Calculated properties

(110) monoclinic Sr$_3$Au$_4$Cu$_2$ surface in C2/m, #12, d$_{slab}$ = 8.3 Å by optB88-vdW → density of states within about 0.2 eV of the Fermi energy 0.379 states/eV per atom
orthorhombic WReSe$_4$ in Pmmn, #59, two-dimensional crystal, 2-layer by HSE06+D3(BJ) → density of states within about 0.2 eV of the Fermi energy 0.327 states/eV per atom
(100) orthorhombic ZrAsS surface in Immm, #71, d$_{slab}$ = 3.6 Å by DFT-LDA → density of states within about 0.2 eV of the Fermi energy 0.177 states/eV per atom
(010) orthorhombic W$_2$TiVO$_8$ surface in Imm2, #44, d$_{slab}$ = 10.1 Å by DFT (PBEsol) (remark: doubtful) → density of states within about 0.2 eV of the Fermi energy 0.550 states/eV per atom, spin polarization near the Fermi level 35.81 %, highest spin moment of any atom 1.203 μ_B
Au$_5$Ag$_6$Ga, (001)-oriented film, thickness ≈ 12 Å, indexed as {110} in the underlying tetragonal cell, Li substituted for the outermost Ag by HSE06 hybrid DFT (remark: doubtful) → density of states within about 0.2 eV of the Fermi energy 0.272 states/eV per atom
(110) cubic CaYAuGe surface in F$\bar{4}$3m, #216, d$_{slab}$ = 7.5 Å by DFT-LDA (remark: doubtful) → density of states within about 0.2 eV of the Fermi energy 0.261 states/eV per atom
tetragonal Ti$_2$Mo$_2$Ru in I4/mmm, #139 by WC → density of states within about 0.2 eV of the Fermi energy 0.496 states/eV per atom
RuAl8, (100) film, about 13 Å thick ({110} on the underlying cubic axes), with Ga for the outermost Al by DFT-LDA → density of states within about 0.2 eV of the Fermi energy 0.429 states/eV per atom
(100) tetragonal V$_2$Sn surface in I4/mmm, #139, d$_{slab}$ = 8.1 Å by r2SCAN meta-GGA → density of states within about 0.2 eV of the Fermi energy 0.823 states/eV per atom
Sc2InS in R3m, (11-20) surface, 3.5 Å film by vdW-DF3-opt2 → density of states within about 0.2 eV of the Fermi energy 1.133 states/eV per atom
TiWB2 in Amm2 by WC → density of states within about 0.2 eV of the Fermi energy 0.206 states/eV per atom, mean carrier speed at the Fermi energy 4.806 10⁵ m/s
La$_2$Rh$_2$Pd, (100)-oriented film, slab thickness of about 9 Å, indexed in the ordered cell, La atoms nearest the surface replaced with Lu by HSE06 hybrid DFT → density of states within about 0.2 eV of the Fermi energy 0.557 states/eV per atom
(001) tetragonal Ag$_8$Al surface in I4/mmm, #139, d$_{slab}$ = 4.1 Å by r²SCAN+SOC (remark: doubtful: the k-mesh, or the interpolation on it, may be too coarse) → density of states within about 0.2 eV of the Fermi energy 0.254 states/eV per atom
trigonal PdNi$_2$InSb in P3m1, #156 by v2-sregTM → density of states within about 0.2 eV of the Fermi energy 0.539 states/eV per atom
(0001) trigonal SnNi$_2$Se$_3$ surface in P$\bar{3}$m1, #164, d$_{slab}$ = 15.2 Å by DFT (PBEsol) → density of states within about 0.2 eV of the Fermi energy 0.590 states/eV per atom
(100) tetragonal BaIr$_2$Sn$_2$ surface in I4/mmm, #139, d$_{slab}$ = 4.4 Å by optB88-vdW → density of states within about 0.2 eV of the Fermi energy 0.751 states/eV per atom
(110) cubic NbW$_3$ surface in Fm$\bar{3}$m, #225, d$_{slab}$ = 4.5 Å by DFT (PBEsol) → density of states within about 0.2 eV of the Fermi energy 1.029 states/eV per atom
(100) monoclinic Sn$_3$TeSe$_3$ surface in P2$_1$/m, #11, d$_{slab}$ = 8.8 Å by DFT (PBEsol) → density of states within about 0.2 eV of the Fermi energy 0.300 states/eV per atom
(110) tetragonal YSc$_4$Pd$_5$ surface in P4/mmm, #123, d$_{slab}$ = 9.4 Å by DFT (PBEsol) (remark: doubtful) → density of states within about 0.2 eV of the Fermi energy 0.700 states/eV per atom
(100) tetragonal La$_4$Sn$_2$O surface in I4/mmm, #139, d$_{slab}$ = 4.8 Å by r2SCAN meta-GGA → density of states within about 0.2 eV of the Fermi energy 1.122 states/eV per atom
BaAg$_2$Al, (11$\bar{2}$0)-oriented film, slab thickness of about 11 Å, indexed in the ordered cell, Ag atoms nearest the surface replaced with Cu by r2SCAN meta-GGA → density of states within about 0.2 eV of the Fermi energy 0.696 states/eV per atom
(11$\bar{2}$0) hexagonal NbInS$_2$ surface in P$\bar{6}$m2, #187, d$_{slab}$ = 6.6 Å by HSE12s → density of states within about 0.2 eV of the Fermi energy 0.280 states/eV per atom
Mg4Bi2N in I4/mmm by DFT-LDA → density of states within about 0.2 eV of the Fermi energy 0.350 states/eV per atom
tetragonal Hf$_5$MoRu$_4$ in P4/mmm, #123 by HSE06 hybrid DFT → density of states within about 0.2 eV of the Fermi energy 0.359 states/eV per atom
(110) tetragonal V$_5$Cr$_4$ surface in I4/mmm, #139, d$_{slab}$ = 6.1 Å by DFT-LDA → density of states within about 0.2 eV of the Fermi energy 1.277 states/eV per atom
rhombohedral Ta$_2$W$_3$Mo$_2$ in R$\bar{3}$m, #166 by DFT (PBEsol) → density of states within about 0.2 eV of the Fermi energy 0.402 states/eV per atom, shear modulus (VRH average) 125.0 GPa, E$_{Hill}$ 326.4 GPa, second-order elastic constant C$_{11}$ 443.1 GPa, second-order elastic constant C$_{12}$ 192.0 GPa, second-order elastic constant C$_{13}$ 208.4 GPa
(100) tetragonal Au$_3$In$_4$Sn$_2$ surface in I$\bar{4}$m2, #119, d$_{slab}$ = 9.3 Å by DFT (PBEsol) → density of states within about 0.2 eV of the Fermi energy 0.430 states/eV per atom
BaZn in Pm-3m, (110) surface, 5.6 Å film by DFT (PBEsol) → density of states within about 0.2 eV of the Fermi energy 1.267 states/eV per atom
(010) orthorhombic Pt$_5$Al surface in Cmmm, #65, d$_{slab}$ = 11.7 Å by r2SCAN meta-GGA (remark: doubtful) → density of states within about 0.2 eV of the Fermi energy 0.734 states/eV per atom
(100) monoclinic Sr$_2$Ag$_2$In surface in C2/c, #15, d$_{slab}$ = 10.3 Å by MS-B86bl → density of states within about 0.2 eV of the Fermi energy 0.596 states/eV per atom
(10$\bar{1}$0) trigonal V$_3$Mo$_2$Cr$_4$ surface in P$\bar{3}$m1, #164, d$_{slab}$ = 10.8 Å by DFT (PBEsol) → density of states within about 0.2 eV of the Fermi energy 0.863 states/eV per atom
(010) orthorhombic Ag$_3$TeSe$_4$ surface in Pmn2$_1$, #31, d$_{slab}$ = 14.5 Å by r2SCAN meta-GGA → density of states within about 0.2 eV of the Fermi energy 0.534 states/eV per atom